formula, space group, functional, remark, enthalpy of formation [eV/atom]
chalcopyrite CuBSe₂, "I4̄2d, no. 122", rVV10, -, -0.1
In₂Ga₃NAs₄, "R3m, no. 160", revTPSS, doubtful: it includes the strain energy of another functional's geometry, -0.1
In3Al3As4Sb2, Cm, MS2, doubtful: it includes the strain energy of another functional's geometry, -0.3
MgWPt₂, "P4/mmm, no. 123", DFT-LDA, -, -0.5